We ran DFT (r2SCAN) on FeOs3In12 (Amm2, no. 38) and found that its volume is 22 Å³ per atom. When the (100) surface of Nb2Fe (I4/mcm) (6.0 Å film) is calculated with DFT-PBEsol, the surface energy is 2.8 J/m². We ran DFT (r2SCAN) on La2Ni2Sn (P4/mbm, no. 127) and found that its volume is 22 Å³ per atom. We ran DFT (r2SCAN) on the (11-20) surface of CsScCdBr6 (P312, no. 149) (3.5 Å thick) (remark: doubtful: it includes the strain energy of another functional's geometry) and found that its surface energy is 0.1 J/m². When the (100) surface of CaMnF6 (C2/m, no. 12) (11.7 Å thick) is calculated with HSEsol (remark: doubtful: it includes the strain energy of another functional's geometry), the surface energy is 0.3 J/m². We ran r²SCAN+D3(BJ) on a Bi dopant on a Mg site (site 1 of 3) in beta-Mg2SiO4 (1/8 substitution) and found that its substitution energy is 8.5 eV. We ran HISS on a Mg dopant on a Zn site (next to 6 Cu and 8 Zn) in Cu4Zn3 (I4/mmm, no. 139) (1/15 substitution) and found that its density of states within about 0.4 eV of the Fermi level is 0.200 states/eV per atom. When YScPd2Ga2 (P-3m1) is calculated with vdW-DF3-opt1 (remark: doubtful: it includes the strain energy of another functional's geometry), the energy of formation is -0.9 eV per atom. When a neutral Ga vacancy defect (site 3 of 3) in Ga3BN2As2 (Cm, no. 8) (32-site supercell) is calculated with OFR2, the density of states within about 0.4 eV of the Fermi level is 0.125 states/eV per atom. We ran hybrid DFT (HSE06) on Ga4Al2NP5 (P3m1, no. 156) and found that its theoretical widest gap near the Fermi level is 0.543 eV and its theoretical gap between filled and empty levels is 0.543 eV. When Zn2SSe (Pmn2_1, no. 31) is calculated with DFT-PBEsol, the lattice constant a is 3.888 Å, the lattice constant b is 7.785 Å, the lattice constant c is 5.488 Å, the density is 4.834 g/cm³, the mean distance to the nearest neighbour is 2.349 Å and the mean distance from Zn to its 4 nearest neighbours is 2.382 Å. When a neutral Ti interstitial in TiSn4S10 (P-3m1, no. 164) (45-atom supercell, referenced to the pure elements) is calculated with rVV10, the defect formation energy is -1.8 eV. When the (100) surface of LaRhSn2 (Cmcm) (11.3 Å film) is calculated with r²SCAN+D3(BJ)-ATM, the surface energy is 1.3 J/m². We ran BEEF-vdW on a neutral Pd interstitial in Sc3Pd2Zn3 (P-62m, no. 189) (24-atom supercell, referenced to the pure elements) (remark: doubtful: it includes the strain energy of another functional's geometry) and found that its defect formation energy is -1.1 eV. When a neutral Ge vacancy in Y2Co3Ge (P63/mmc) (36-atom cell, from the pure elements) is calculated with hybrid DFT (HSE06) (remark: doubtful: it includes the strain energy of another functional's geometry), the defect formation energy is -9.4 eV. We ran DFT-PBEsol on a neutral Ni antisite on the Si site in Sc3NiGa3Si2 (P31m, no. 157) (27-atom supercell, referenced to the pure elements) and found that its defect formation energy is -0.2 eV. We ran DFT (r2SCAN) on the (10-10) surface of SrIrRh2Ga4 (R-3m, no. 166) (6.1 Å thick) and found that its mean distance to the nearest neighbour is 2.539 Å, its distance between the film's outermost nuclei is 4.884 Å and its shortest distance between two atoms is 2.370 Å. We ran SOGGA on Mg2Sb3As (Cm) and found that its theoretical band gap is 0.0 eV. We ran DFT-PBEsol on a neutral Ti antisite on the Si site (next to 1 Ni, 3 Si and 3 Ti) in Ti2CoNi2Si10 (R-3m, no. 166) (45-site supercell) and found that its density of states within about 0.4 eV of the Fermi level is 0.377 states/eV per atom, its spin polarisation near the Fermi level is -3.69 %, its net spin moment of the cell is 2.483 μB and its largest spin moment on one atom is 1.073 μB. We ran r²SCAN+SOC on the (110) surface of SrPbSe2 (P4/mmm) (9.2 Å film) (remark: doubtful: it includes the strain energy of another functional's geometry) and found that its surface energy is 0.3 J/m². We ran DFT-PBEsol on a Fe dopant on a Si site in wurtzite-derived ZnSiN2 (1/8 substitution) and found that its net spin moment of the cell is 4 μB and its largest spin moment on one atom is 2.815 μB. When the (100) surface of Ag2GeS2Se (Cmc2_1, no. 36) (11.8 Å thick) is calculated with hybrid DFT (HSE06), the mean distance to the nearest neighbour is 2.323 Å, the distance between the film's outermost nuclei is 9.824 Å and the shortest distance between two atoms is 2.186 Å. We ran DFT (r2SCAN) on a neutral Ca vacancy defect in CaCu2In (Pmma, no. 51) (32-atom supercell, referenced to the pure elements) and found that its defect formation energy is 2.3 eV. We ran DFT (r2SCAN) on Fe7Co2 (P-3m1, no. 164) and found that its density of states within about 0.2 eV of the Fermi level is 0.392 states/eV per atom, its spin polarisation near the Fermi level is -36.53 %, its shear modulus (Hill average) is 99.61 GPa, its Young's modulus (Hill average) is 255.6 GPa, its elastic constant C11 is 337.6 GPa and its elastic constant C12 is 133.7 GPa.